- Ca3Ga4Si2 (C2/m, monoclinic), -2% uniaxial strain along [100]: DFT (PBEsol) mean atomic volume 21.1 Å³ per atom
- In2SSe (P-6m2, hexagonal), +2% biaxial strain in the (0001) plane: DFT-LDA elastic strain energy 5.088 meV per atom, average in-plane stress (σxx + σyy)/2 (tensile > 0) 1.712 GPa